DFT results

With r²SCAN, we obtain for an O atom (bonded to 1 Ga and 2 Zn at 1.86 to 1.96 Å) in Ga-Zn-O in the amorphous phase (Ga:Zn at. ratio 1:1) (quenched structure 8, no defects) (remark: such values missed their lab check; a learned potential made the glass) a ¹⁷O quadrupolar coupling constant C_Q of 5.15 MHz and a quadrupole asymmetry parameter η of 0.28.
Calculations on an O atom (bonded to 4 Zn at 1.86 to 2.03 Å) in In-Zn-O in the amorphous phase (In:Zn at. ratio 1:5) (quenched structure 4, no defects) with HSE06 on r2SCAN geometries (remark: such values missed their lab check; a learned potential made the glass) yield a ¹⁷O quadrupolar coupling constant C_Q of -2.73 MHz.